Computed values

Calculations on Ga substituting for Al in Zn2AlNO2 [Cmc21] (1 in 6) with HSE06 hybrid DFT yield a calculated widest gap near the Fermi level of 3.200 eV and a calculated gap between filled and empty levels of 3.200 eV.

Calculations on FrRbMnF5 [Pmmm] with r2SCAN0 yield a calculated widest gap near the Fermi level of 5.463 eV, a calculated gap between filled and empty levels of 5.463 eV and a largest spin moment on one atom of 3.504 μB.